First-principles data

Crystal  Space group  System  Theory  Remark  Formation enthalpy [eV]
Pt4Cu3Sn  I4/mmm  neutral N interstitial, 32-atom cell, from the pure elements  r2SCAN+D3(BJ)-ATM  -  3.19
TaWMo2N4  P-3m1, trigonal  neutral point defect H_i, 32-atom supercell, referenced to the pure elements  rMS-RPBEl  doubtful: it includes the strain energy of another functional's geometry  1.73